| Crystal | Space group | Theory | Result |
|---|---|---|---|
| Ca4AsSe2Cl | I4/mmm | r²SCAN+rVV10 | minimum calcium–arsenic bond distance d_min 2.83 angstrom; minimum calcium–chlorine bond distance d_min 2.93 angstrom; minimum calcium–selenium bond distance d_min 2.94 angstrom |
| LaAg3In2 | Cmmm | DFT-r2SCAN | Ag–Ag nearest-neighbor distance 2.83 angstrom; minimum silver–indium bond distance d_min 2.86 angstrom; minimum lanthanum–silver bond distance d_min 3.33 angstrom |
| Sc2Ag3 | I4/mmm | DFT-r2SCAN | Ag–Ag nearest-neighbor distance 2.89 angstrom; minimum scandium–silver bond distance d_min 2.90 angstrom |
| SrMg2PtGe | I4mm | DFT-r2SCAN | minimum platinum–germanium bond distance d_min 2.48 angstrom; minimum magnesium–platinum bond distance d_min 2.70 angstrom; minimum strontium–germanium bond distance d_min 3.35 angstrom |